{"formula": "beta-Ga2O3", "case": "Mg_Ga-Hf_Ga complex, charge +1, spin 1/2, on the Ga site with 6 O at a mean 2.00 Å and the Ga site with 6 O at a mean 2.00 Å, about C1 symmetry, nucleus: Ga with 4 O at 1.81 to 1.92 Å, 1.92 Å from the atom with the most spin", "xc": "PBEsol on HSE06 geometries", "quadrupole coupling eQVzz/h of ⁶⁹Ga [MHz]": 25.2, "net spin on the atom (in its Voronoi cell) [electrons]": -0.003}
{"formula": "wurtzite GaN", "sg": "P63mc", "case": "Ca on Ga's site next to Li on Ga's site, charge -2, spin 1/2, about Cs symmetry, nucleus: Ga with 4 N at 1.90 to 1.96 Å, 1.9 Å from the atom with the most spin, mean of 2 alike", "xc": "r2SCAN on HSE06 geometries", "quadrupole coupling eQVzz/h of ⁶⁹Ga [MHz]": -10.2, "net spin on the atom (in its Voronoi cell) [electrons]": -0.007}